Simulation summary

CaCoGe₂Ru (I4̄m2, no. 119) by optB88-vdW → electronic density of states near the Fermi level (within about 0.2 eV) 0.608 states/eV per atom
Fe2Ga2Ge (C2/m) by HSE (remark: not the ground state) → electronic density of states near the Fermi level (within about 0.4 eV) 0.322 states/eV per atom, spin polarization ratio near the Fermi energy -5.26 %, max. atomic spin moment ms 2.877 μ_B
delafossite CuO₂Sc (R3̄m, no. 166), +1% biaxial strain parallel to (112̄0) by HSE → a-axis lattice constant 3.241 angstrom, c-axis lattice parameter 17.23 angstrom, volumetric mass density 4.505 g/cm^3, mean nearest-neighbour (NN) spacing 1.916 angstrom, distance from oxygen to the closest atom in its first coordination shell 1.847 angstrom, d_max from O to its first coordination shell 1.847 angstrom; vs experiment: unstrained CuO2Sc (delafossite, R-3m): a = 3.22, c = 17.099 Å
N₄NbV₂Zr (Pmm2, no. 25) by GGA-PBEsol → computed bandgap energy 0.00 eV
CrAu2 (Fmmm) by r²SCAN → a-axis lattice constant 4.078 angstrom, cell length b 4.126 angstrom, c-axis lattice parameter 11.93 angstrom, volumetric mass density 14.76 g/cm^3, mean nearest-neighbour (NN) spacing 2.786 angstrom
GeSSn₂Te₂ (P3m1, no. 156) by GGA-PBEsol → volume per atom 26.9 Å³/atom
SrTiP2O8 (C2/m), on the lattice of SrHfP2O8 by r²SCAN (remark: without LO-TO splitting) → highest-frequency Γ mode without LO–TO splitting 1172 1/cm
ordered Cs₀.₇₅K₀.₂₅H (Cmmm, no. 65) by GGA-PBEsol → ε∞ (isotropic average) 3.220, orientationally averaged refractive index in the long-wavelength limit 1.794